Calculated properties

Compound, Space group, System, Method, Remark, Result
ZrSi2 (zirconium disilicide), "Cmcm, no. 63", Rh_i, optB86b-vdW on r²SCAN geometries, not checked against measurements, Rh defect formation energy (reference: elemental bulk Rh) -1.06 eV
Au, Fm-3m, "C trapped at a vacancy, C next to 5 Au, including the vacancy's formation, C taken from CH4 with release of H2", r²SCAN+rVV10 on rescaled r²SCAN geometries, not checked against measurements, solution energy E_sol excluding zero-point energy 5.94 eV; impurity solution energy after r2SCAN zero-point correction 5.36 eV
Mo2N (dimolybdenum nitride), "I4_1/amd, no. 141", Na_Mo, RPBE on r²SCAN geometries, "not checked against measurements; the host's order may not be its lowest; the perfect host can distort, which makes this less sure; may not be converged with the cell's size", solution energy of Na relative to bulk Na and bulk Mo 0.37 eV
Mo2C, Pbcn, "B trapped at a vacancy of Mo, B next to 1 C and 4 Mo, including the vacancy's formation, B taken from α-rhombohedral B, removed Mo referred to the pure element", RPBE on rescaled r²SCAN geometries, not checked against measurements, solution energy E_sol excluding zero-point energy 2.32 eV